Calculated properties

LiSbS in P21/m by rev-vdW-DF2 -> formation energy -0.81 eV/atom
MoS2 in P63mc by HSE06+D3(BJ) (remark: doubtful: it includes the strain energy of another functional's geometry) -> formation energy -0.70 eV/atom; vs experimental value: MoS2 (P63/mmc): formation enthalpy -276 kJ/mol, or -0.954 eV/atom
NbGeW2Si2 in Amm2 by PET-OMAD-S (machine-learned potential) -> formation energy 0.02 eV/atom
MgZnSn2Sb4 in I-4 by SG4 -> formation energy -0.01 eV/atom
Zn4Pd2Y3 in C2/m, #12 by DFT-r2SCAN -> formation energy -0.64 eV/atom
Al5Cu3IrRu in Cm, #8 by DFT-r2SCAN -> formation energy -0.47 eV/atom
Ta3Mg2O8 in C2/m, #12 by DFT-PBEsol (remark: doubtful: the cell isn't fully relaxed) -> formation energy -2.65 eV/atom
Pd2Ta5 in I4/mmm, #139 by DFT-PBEsol -> formation energy -0.22 eV/atom